Calculated properties

formula  symmetry  functional  R(450 nm) [%]  R(550 nm) [%]  R(633 nm) [%]  R(650 nm) [%]
YHfZn₄  Pmmm  DFT-r2SCAN  37  48  55  56
Sr2PdZn2  C2/m  DFT-r2SCAN  56  60  61  62
Mg₁₅In₄Ga  P4/mmm  DFT-r2SCAN  82  80  84  84
YMg₄Ga₂  P4₂/mnm  DFT-r2SCAN  57  63  63  63
Ru₅ZnSi₄  P4/mmm  DFT-r2SCAN  41  36  38  39
Zr2NiZn3  P63/mmc  DFT-r2SCAN  51  52  58  59
InGa₂  Cmmm  DFT-r2SCAN  91  91  90  90
cubic antiperovskite Ni₃CuN  -  DFT-r2SCAN  34  34  42  45
SrLaSi3  Cmcm  DFT-r2SCAN  38  39  44  45
Pd₅Ga₆  Immm  DFT-r2SCAN  52  58  62  64
tantalum trialuminide  I4/mmm  DFT-r2SCAN  52  50  54  56
Sc₃Rh₂In  P4/mmm  DFT-r2SCAN  39  45  48  49
ScHfNiRh  F4̄3m  DFT-r2SCAN  33  36  45  46
ErV2Ga4  I4/mmm  DFT-r2SCAN  54  53  51  50
Rh₅Ir₂Pt  I4/mmm  DFT-r2SCAN  77  81  81  81
Ce3GaBr3  Pm-3m  r²SCAN+rVV10  30  31  40  41